First-principles data

Within DFT (r2SCAN), FeSc3C4 (space group Immm, No. 71) is found to have a largest atomic moment of 2.26 μB, a magnetisation of 0.06 T, a size of the spin polarisation at Fermi level of 4 % and a lead of parallel spins over the best other order of -42 meV per magnetic atom.

Within DFT (r2SCAN), B19 CuNiTi2 (space group Pmm2, No. 25) is found to have a largest atomic moment of 0.38 μB and a size of the spin polarisation at Fermi level of 59 %.